First-principles data

- LaPd [P21/m]: BEEF-vdW mean atomic volume 27 Å³/atom